First-principles data

Calculations on the initial uptake of Si3H8 with no inhibitor on bare Ge(100), with buckled dimers (p(2×2)) versus amorphous SiO2 with 4.1 OH per nm² (precursor at 10 Pa) with transition-state theory on optB88-vdW//r2SCAN+rVV10 (no better than guessing on published processes) (remark: r2SCAN+rVV10 missed its lab check on sticking probabilities; first steps on ideal surfaces, not a film's selectivity; one patch of a glass that a learned potential made; the slab has a lower form; this approach missed its lab check on selectivity) yield a number of orders of magnitude by which the uptake rate on bare Ge exceeds that on SiO2 at 400 °C of 5.7.